## GaIn2Te3(100) surface (C2/m, #12), 12.8 Å thick
PBEsol results
average DOS within approximately ±0.2 eV of the Fermi level: 0.393 states/eV per atom

## Ga2In2SSe3 (P3m1, #156)
r²SCAN+D3(BJ) results
unit cell dimension a: 3.843 Å
c-axis lattice parameter: 32.87 Å

## MgPt4Pd4 (I4/mmm), (100) surface, 8.3 Å film
PBEsol results
average DOS within approximately ±0.2 eV of the Fermi level: 1.570 states/eV per atom

## La3Y2Se6 (C2/m), S substituting for Se (next to 3 Y), 1 in 18
SG4 results
average DOS within approximately ±0.4 eV of the Fermi level: 0.344 states/eV per atom

## Ti3Cu2 (I4/mmm), (110) surface, 8.7 Å film
BEEF-vdW results
average DOS within approximately ±0.2 eV of the Fermi level: 1.053 states/eV per atom

## Ru5Si3 (Pbam, #55), Co_Ru (next to 7 Ru and 6 Si), on 1 of 20 sublattice sites
r2SCAN results
substitution energy E_sub: 0.14 eV

## Al2AgAu2Ca(11-20) surface (P-3m1, #164), 11.1 Å thick
HSE06 results
average DOS within approximately ±0.2 eV of the Fermi level: 0.353 states/eV per atom

## Mo2S3Te (Pmc21)
sX-LDA results
theoretical Eg^dir: 1.424 eV

## PtW3 (Pm-3n, #223)
BEEF-vdW results
theoretical bandgap energy: 0.00 eV

## Ni2PtRu(110) surface (P4/mmm, #123), 11.2 Å thick
PBEsol results
γ_surf: 2.71 J m-2

## Ir2Sc3Mg (P4/mmm, #123)
PET-MAD-S 1.6 (machine-learned potential) results
remark: without LO-TO splitting
highest optical phonon frequency at Γ: 313 cm⁻¹

## InYBa2Se5 (P21, #4), As_Se (next to 1 Y), on 1 of 20 sublattice sites
PBEsol results
cell spin magnetic moment: 0.999 μ_B
maximum spin magnetic moment on a single atom: 0.363 μ_B

## Al7AgLa2 (P4mm, #99), Pb_Al (site 4 of 5), on 1 of 28 sublattice sites
r2SCAN results
unit cell dimension a: 4.400 Å
c-axis lattice parameter: 11.08 Å
⟨d⟩ from the doped site to its 4 NNs: 2.793 Å
ΔV/V (per-atom volumes): 1.555 %

## CuF3 (P6322), neutral F vacancy, 24-atom cell
HSE06 results
remark: doubtful: the cells may be in different spin or electronic states, so their differences needn't come from the stated change
cell spin magnetic moment: 1 μ_B

## MnK2H6(110) surface (Fm-3m, #225), 11.4 Å thick
LDA results
maximum spin magnetic moment on a single atom: 2.998 μ_B

## ZrNiCuAl (P-3m1), Hg substituting for Al (next to 6 Ni), 1 in 8
r2SCAN results
average DOS within approximately ±0.4 eV of the Fermi level: 0.534 states/eV per atom

## Ag2CaSrAs2(11-20) surface (P-3m1, #164), 4.5 Å thick
HISS results
remark: doubtful: it includes the strain energy of another functional's geometry
γ_surf: 0.76 J m-2

## CuIrBa2S6 (I4/m, #87)
PBEsol results
formation enthalpy: -0.95 eV/atom

## YMg2(001) surface (I41/amd, #141), 6.9 Å thick
mBEEF results
theoretical bandgap energy: 0.00 eV

## NbCs2ClI5 (I4mm, #107), neutral V_Cl, 36-atom cell, chemical potentials of the pure elements
MACE-MPA-0 (machine-learned potential) results
formation enthalpy: 2.17 eV

## Cu4Ni3Co (R3m, #160)
MACE-MPA-0 (machine-learned potential) results
lowest optical-branch frequency at the BZ center (negative for an imaginary mode): 47.21 cm⁻¹

## scandium monotelluride (ScTe) (P63/mmc, #194), Cl_Te (site 2 of 2), on 1 of 16 sublattice sites
PBEsol results
substitution energy E_sub: 0.50 eV

## phosphonium bromide (PH4Br) (P4/nmm, #129), neutral V_Br, 48-atom cell, chemical potentials of the pure elements
PET-OMat-S+D3(BJ) (machine-learned potential) results
formation enthalpy: 1.85 eV

## GaIn7P4As4 (Pmm2, #25), neutral P_i, 32-atom cell, chemical potentials of the pure elements
BLYP results
remark: doubtful: it includes the strain energy of another functional's geometry
formation enthalpy: 3.36 eV

## Ir4InSe8 (F-43m), (001) surface, 15.9 Å film
PBEsol results
γ_surf: 0.49 J m-2

## Cr3HfTi2N6 (P3m1), neutral N vacancy (site 2 of 6), 48-atom cell, from the pure elements
HSE06 results
remark: doubtful: it includes the strain energy of another functional's geometry
formation enthalpy: 3.20 eV

## NiCdF4(100) surface (Cmmm, #65), 10.4 Å thick
vdW-DF2 results
electron affinity χ: 7.22 eV

## SnPb2S3(001) surface (Immm, #71), 18.6 Å thick
r2SCAN results
γ_surf: 0.39 J m-2

## MnPt2Zn8 (Immm), (010) surface, 3.5 Å film
PET-OMat-S (machine-learned potential) results
remark: not the ground state
γ_surf: 0.82 J m-2

## hafnium monoxide (HfO) (P-62m, #189)
MACE-MPA-0 (machine-learned potential) results
atomic volume: 12.6 Å³ per atom

## Sn3TeSeS4, two-dimensional crystal
TPSS results
remark: doubtful
ionisation energy: 6.11 eV

## BiNi2SbP2 (P21, #4)
MS-PBEl results
remark: doubtful: it includes the strain energy of another functional's geometry
formation enthalpy: -0.15 eV/atom